First-principles data

An F atom (in F5Mo; bonded to Mo; one of 5 alike) of the adsorbed product of the step MoF6 → MoF5* + F* on pristine Pt(111) (coverage 0.94 × 10¹⁴ cm⁻²) was studied in r2SCAN ΔSCF on r2SCAN+rVV10 geometries (remark: not checked against measurements; the program warned about the relaxation's electronic state; the product may have lower forms), where its F 1s BE shift, initial-state part (adsorbate-free surface WF added, reference: F bonded to Mo in gas-phase MoF6) equals -1.39 eV.
An F atom (in ClF; bonded to Cl) of reacted ClF3 (split into ClF (on O) and 2 × F (on Hf)) on bare, unpassivated (001) surface of the monoclinic polymorph of HfO2 (coverage 0.95 × 10¹⁴ cm⁻²) was studied in r2SCAN ΔSCF on r2SCAN+rVV10 geometries (remark: not checked against measurements; the surface is metastable, as it has a lower form; other products may be lower), where its initial-state F 1s core-level shift vs. F bonded to Cl in gas-phase ClF3, averaged over 3 such atoms equals -1.00 eV.